hydrogen-passivated Si(100)-2×1 surface with a single H on every dimer atom, C atom (in C13H17HfO; bonded to 3 H and C; 3.8 Å above the adsorbate-free surface's top heavy atom) of the adsorbed product of the step Si-H* + Hf(MeCp)2Me(OMe) → Si-Hf(MeCp)2(OMe)* + CH4, coverage 0.85 per nm² by HSE06 ΔSCF on r2SCAN+rVV10 geometries (remark: not checked against measurements; the product may have lower forms) -> core-level C 1s binding-energy shift (relative to C bonded to 3 H and C in gaseous Hf(MeCp)2Me(OMe)) -0.29 eV
H-covered 2×2 GaP(001) surface, reaction Ga(CH3)3(g) + H* → Ga(CH3)2* + CH4(g) (exchange with a surface group; the molecule's C atom bonds to the surface group's H atom, and the rest of the molecule stays on the surface) at a surface P atom, one H on each dimer, 1.18 nm² cell by HSE06-D3(BJ)//r2SCAN+rVV10 (remark: not checked against measurements) -> activation energy with respect to the adsorbed reactant 1.20 eV, saddle-point energy relative to the separated reactants 0.15 eV, Eb,rev referenced to the adsorbed products 1.26 eV, energetic span δE, max(Ej − Ei) with state j after state i, desorption included 1.20 eV